hexagonal Y₃RhAu₂In₃ [P6̄2m, No. 189] by DFT-r2SCAN -> DOS at the Fermi level (SOC included) 0.58 per eV per atom
Pt2AgIn [P4/mmm] by DFT-r2SCAN -> DOS at the Fermi level (SOC included) 0.26 per eV per atom
orthorhombic Mo₂IrB₂ [Immm, No. 71] by DFT-r2SCAN -> DOS at the Fermi level (SOC included) 0.45 per eV per atom
EuRuSn3 [Pm-3n] by DFT-r2SCAN -> DOS at the Fermi level (SOC included) 0.54 per eV per atom